Simulation summary

amorphous InGaZnO4 of low density (5.24 g/cm³), Ga atom (bonded to 3 O and 1 H; to 4 O without the defect; 1.58 Å from the defect) at an O vacancy holding one H (charge +1; as H on metal; the missing O was bonded to 1 Ga and 2 Zn; nearest metals Ga at 1.6 Å, Zn at 2.0 Å, Zn at 2.1 Å, Zn at 3.4 Å and Ga at 3.6 Å) | HSE06 on r²SCAN geometries (remark: such values missed their lab check; a learned potential made the glass) | ⁷¹Ga quadrupole coupling C_Q (eQV_zz/h): 22.7 MHz
glassy Ga2O3, Ga atom (neighbours O at 1.88, 1.91, 1.94, 1.95 and 1.96 Å; nearest metal Ga at 2.83 Å; 2.47 Å from the defect) at interstitial H (charge +1; as a hydroxyl; nearest metals Ga at 2.4 Å, Ga at 2.5 Å, Ga at 3.0 Å, Ga at 3.3 Å and Ga at 3.4 Å) | LAK on r²SCAN geometries (remark: such values missed their lab check; a learned potential made the glass) | ⁷¹Ga quadrupole coupling C_Q (eQV_zz/h): 16.8 MHz | asymmetry parameter η of the electric field gradient tensor: 0.49
amorphous oxide of In and Ga in the atomic ratio 1:1, Ga atom (bonded to 4 O; 2.75 Å from the defect) at an O vacancy holding one H (charge -1; as H on metal; the missing O was bonded to 3 In and 1 Ga; nearest metals In at 2.0 Å, Ga at 2.1 Å, In at 2.2 Å, In at 2.4 Å and Ga at 3.2 Å) | r2SCAN meta-GGA (remark: such values missed their lab check; a learned potential made the glass; it may ionize in a larger cell; metals trap two of the electrons, and in HSE06 such forms are almost never as stable as charge +1) | ⁷¹Ga quadrupole coupling C_Q (eQV_zz/h): 8.1 MHz | asymmetry parameter η of the electric field gradient tensor: 0.44
amorphous InGaZnO_x (In/Ga/Zn molar ratio 1/3/2), Ga atom (bonded to 4 O; 3.62 Å from the defect) at interstitial H (charge +1; as a hydroxyl; nearest metals Ga at 2.5 Å, Ga at 2.6 Å, In at 2.9 Å, In at 3.3 Å and Zn at 3.5 Å) | HSE06 on r²SCAN geometries (remark: such values missed their lab check; a learned potential made the glass) | ⁷¹Ga quadrupole coupling C_Q (eQV_zz/h): -15.4 MHz
amorphous InGaZnO_x (In/Ga/Zn molar ratio 1/2/1), Ga atom (bonded to 4 O; 3.66 Å from the defect) at interstitial H (charge -1; as a hydroxyl; nearest metals Zn at 2.5 Å, Zn at 2.5 Å, Zn at 2.5 Å, Ga at 3.2 Å and Ga at 3.2 Å) | r2SCAN meta-GGA (remark: such values missed their lab check; a learned potential made the glass; metals trap two of the electrons, and in HSE06 such forms are almost never as stable as charge +1; includes a lasting rearrangement of the glass) | ⁷¹Ga quadrupole coupling C_Q (eQV_zz/h): 13.2 MHz | asymmetry parameter η of the electric field gradient tensor: 0.84
amorphous oxide of Ga and Zn in the atomic ratio 1:1, Ga atom (neighbours O at 1.78, 1.84 and 1.85 Å; H at 1.67 Å; nearest metal Ga at 2.76 Å; 1.67 Å from the defect) at an O vacancy holding one H (charge +1; as H on metal; the missing O was bonded to 3 Ga; nearest metals Ga at 1.7 Å, Ga at 2.0 Å, Ga at 2.7 Å, Zn at 3.2 Å and Zn at 3.2 Å) | r2SCAN meta-GGA (remark: such values missed their lab check; a learned potential made the glass) | ⁷¹Ga quadrupole coupling C_Q (eQV_zz/h): 19.8 MHz | asymmetry parameter η of the electric field gradient tensor: 0.88
amorphous InGaZnO_x (In/Ga/Zn molar ratio 2/1/1), Ga atom (bonded to 5 O; 3.88 Å from the defect) at an O vacancy holding two H (charge +2; as one H on metal and a hydroxyl; the missing O was bonded to 1 In, 1 Ga and 2 Zn; nearest metals In at 1.8 Å, Zn at 2.0 Å, Zn at 2.2 Å, Ga at 2.4 Å and Zn at 3.6 Å) | LAK on r²SCAN geometries (remark: such values missed their lab check; a learned potential made the glass) | ⁷¹Ga quadrupole coupling C_Q (eQV_zz/h): 15.0 MHz
amorphous oxide of Ga and Zn in the atomic ratio 5:1, Ga atom (bonded to 5 O at 1.86 to 2.02 Å), undefected host, quenched structure no. 1 | HSE06 on r²SCAN geometries (remark: such values missed their lab check; a learned potential made the glass) | ⁷¹Ga quadrupole coupling C_Q (eQV_zz/h): 15.5 MHz
amorphous InGaZnO_x (In/Ga/Zn molar ratio 3/2/1), Ga atom (bonded to 4 O; 3.38 Å from the defect) at interstitial H (charge +1; as a hydroxyl; nearest metals In at 2.5 Å, In at 2.7 Å, In at 2.7 Å, In at 2.9 Å and Ga at 2.9 Å) | HSE06 on r²SCAN geometries (remark: such values missed their lab check; a learned potential made the glass; the sign means little, as η is near 1) | ⁷¹Ga quadrupole coupling C_Q (eQV_zz/h): 12.2 MHz
amorphous InGaZnO_x (In/Ga/Zn molar ratio 2/2/1), Ga atom (bonded to 4 O at 1.81 to 1.88 Å), undefected host, quenched structure no. 2 | HSE06 on r²SCAN geometries (remark: such values missed their lab check; a learned potential made the glass) | ⁷¹Ga quadrupole coupling C_Q (eQV_zz/h): 11.5 MHz
amorphous InGaZnO_x (In/Ga/Zn molar ratio 1/3/6), Ga atom (bonded to 4 O at 1.80 to 1.98 Å), undefected host, quenched structure no. 2 | LAK on r²SCAN geometries (remark: such values missed their lab check; a learned potential made the glass) | ⁷¹Ga quadrupole coupling C_Q (eQV_zz/h): 30.4 MHz
amorphous In-Ga oxide (In:Ga = 2:1), Ga atom (bonded to 4 O; 3.34 Å from the defect) at an O vacancy (charge 0; the missing O was bonded to 1 In and 2 Ga; nearest metals In at 1.7 Å, Ga at 1.8 Å, Ga at 2.5 Å, Ga at 3.3 Å and In at 3.4 Å) | LAK on r²SCAN geometries (remark: such values missed their lab check; a learned potential made the glass; includes a lasting rearrangement of the glass) | ⁷¹Ga quadrupole coupling C_Q (eQV_zz/h): 7.7 MHz
amorphous InGaZnO_x (In/Ga/Zn molar ratio 2/3/1), Ga atom (neighbours O at 1.84, 2.00, 2.03 and 2.10 Å; H at 1.61 Å; nearest metal In at 3.08 Å; 1.61 Å from the defect) at an O vacancy holding one H (charge +1; as H on metal; the missing O was bonded to 1 In and 2 Ga; nearest metals Ga at 1.8 Å, In at 2.2 Å, Ga at 2.9 Å, Ga at 3.4 Å and Ga at 3.6 Å) | LAK on r²SCAN geometries (remark: such values missed their lab check; a learned potential made the glass; includes a lasting rearrangement of the glass) | ⁷¹Ga quadrupole coupling C_Q (eQV_zz/h): -27.9 MHz | asymmetry parameter η of the electric field gradient tensor: 0.39
amorphous In-Ga-Zn oxide (In:Ga:Zn = 3:1:1), Ga atom (bonded to 4 O; 2.47 Å from the defect) at interstitial H (charge -1; as a hydroxyl; nearest metals Zn at 2.3 Å, Zn at 2.4 Å, Ga at 2.5 Å, Ga at 2.6 Å and In at 2.6 Å) | r2SCAN meta-GGA (remark: such values missed their lab check; a learned potential made the glass; it may ionize in a larger cell; metals trap two of the electrons, and in HSE06 such forms are almost never as stable as charge +1) | ⁷¹Ga quadrupole coupling C_Q (eQV_zz/h): -18.7 MHz | asymmetry parameter η of the electric field gradient tensor: 0.56
amorphous InGaZnO_x (In/Ga/Zn molar ratio 3/1/2), Ga atom (bonded to 4 O at 1.82 to 1.88 Å) (the lower in coupling of 2 such), undefected host, quenched structure no. 2 | HSE06 on r²SCAN geometries (remark: such values missed their lab check; a learned potential made the glass) | ⁷¹Ga quadrupole coupling C_Q (eQV_zz/h): 11.5 MHz